DFT results

Within HSE06 with spin–orbit coupling, hole transport in NaSr2IO6 (P2_1/c) (remark: The holes are so heavy that they may hop rather than move in bands, which the calculation assumes) is found to have a Seebeck coefficient S at T = 600 K and doping concentration 1e+18 cm⁻³ of 841 uV/K, a Seebeck coefficient S at T = 600 K and doping concentration 1e+19 cm⁻³ of 643 uV/K, a Seebeck coefficient S at T = 600 K and doping concentration 1e+20 cm⁻³ of 444 uV/K and a Seebeck coefficient S at T = 600 K and doping concentration 1e+21 cm⁻³ of 247 uV/K.

Electrons in NH4In(HPO3)2 (P63mc) was studied in r²SCAN with spin–orbit coupling, where its Seebeck coefficient S at T = 300 K and doping concentration 1e+18 cm⁻³ equals -463 uV/K, its Seebeck coefficient S at T = 300 K and doping concentration 1e+19 cm⁻³ equals -270 uV/K, its Seebeck coefficient S at T = 300 K and doping concentration 1e+20 cm⁻³ equals -109 uV/K and its Seebeck coefficient S at T = 300 K and doping concentration 1e+21 cm⁻³ equals -26 uV/K.

Within r²SCAN with spin–orbit coupling, free carriers (electrons) in BaBi2O6 (P-31m) is found to have a Seebeck coefficient S at T = 300 K and doping concentration 1e+18 cm⁻³ of -400 uV/K, a Seebeck coefficient S at T = 300 K and doping concentration 1e+19 cm⁻³ of -210 uV/K and a Seebeck coefficient S at T = 300 K and doping concentration 1e+20 cm⁻³ of -69 uV/K.

Li2In2GeS6 (Cc) was studied in DFT-r2SCAN (remark: without LO-TO splitting), where its highest optical phonon frequency at Γ equals 440 cm^-1.

C8H8CaO8 (P-1) was studied in r²SCAN+rVV10, where its E_form equals -0.97 eV/atom.

Within DFT-r2SCAN, La2H4S (R-3m) (evaluated at temperature T = 300 K) is found to have a 100 × F_cubic/F_harmonic at classical thermal displacements of 17, a four-phonon percentage of the total scattering rate of heat-carrying phonons of 4 and a 100 × κC/(κP + κC) of 1.

Hole transport in AgScCr2O8 (I-4m2) was studied in r²SCAN with spin–orbit coupling (remark: The undoped crystal's own electrons and holes change the coefficient by 10 μV/K or more up to 10¹⁸ per cm³ at 600 K and up to 10¹⁹ at 900 K, and the second set's often at heavier doping and lower temperature too. Those values, of which some even have their sign reversed, hang on the gap, and on giving electrons and holes the same relaxation time. r2SCAN usually makes a gap too narrow. HSE06 gives these bands a gap of 1.73 eV), where its maximum power factor divided by relaxation time at 300 K equals 5.3 ×10¹⁰ W/(m K² s), its maximum power factor divided by relaxation time at 600 K equals 8.9 ×10¹⁰ W/(m K² s) and its maximum power factor divided by relaxation time at 900 K equals 8.9 ×10¹⁰ W/(m K² s).

Within HSE06 with spin–orbit coupling, La2HfN2S2 (I4/mmm) is found to have an undoped electrical conductivity over relaxation time along the a axis at 900 K of 0.00039 ×10¹⁸ per Ω m s and an undoped conductivity σ along lattice vector c divided by scattering time τ at 900 K of 4e-05 ×10¹⁸ per Ω m s.

Within DFT-r2SCAN, CaIn (I4/mmm) is found to have a percent a-axis strain at 1% volumetric strain of 0.32 and a Δc/c0 in percent at a ΔV/V0 of 1% of 0.35.

LiC3O3N3H3Cl (R3m) was studied in r²SCAN+rVV10 (remark: has imaginary modes; without LO-TO splitting), where its highest optical phonon frequency at Γ equals 3201 cm^-1.

Within DFT-r2SCAN, caesium metavanadate (CsVO3) (Pbcm) is found to have a minimum vanadium–oxygen bond distance d_min of 1.63 Å and a minimum cesium–oxygen bond distance d_min of 3.10 Å.

Within r²SCAN+rVV10, ZnInGaTe4 (I-4) (evaluated at temperature T = 600 K) is found to have a phonon thermal conductivity of 2.0 W/mK, a lattice thermal conductivity without isotope scattering of 2.0 W/mK, a lattice contribution to the thermal conductivity with 100 nm grains of 1.3 W/mK, a lattice thermal diffusivity (D_lat) of 1.5 mm²/s, a ρc_v of 1.28 MJ/(m³ K) and a heat-capacity-weighted mean anharmonic linewidth relative to frequency (%) of 2.5.